Calculated properties

According to r2SCAN, F at the Σ3 symmetric tilt boundary with (112) boundary plane and [1-10] tilt axis in fcc Rh (substitutional at a Rh site 0.4 Å from the GB plane, one solute per 0.71 nm²) (remark: this method missed its lab check) has an impurity segregation energy with respect to the substitutional position in bulk Rh (negative = attractive) of -0.87 eV.